Computed values

crystal	symmetry	method	hole mass (harmonic mean over directions) [m_e]	shear modulus (Hill average) [GPa]	Young's modulus (Hill average) [GPa]	highest zone-centre vibration of the computed cell [cm⁻¹]	energy of mixing from Ca2SCl2 and Sr2SCl2 in the R-3m structure [meV/atom]	Poisson's ratio (Hill average)
CaSr₃S₂Cl₄	Pm	rVV10	1.111	13.12	33.51	246.4	6.161	0.278